When C12H18O2 [P-1] is calculated with r2SCAN+rVV10, the first-neighbor distance r(C–H) is 1.09 Å and the first-neighbor distance r(C–O) is 1.22 Å.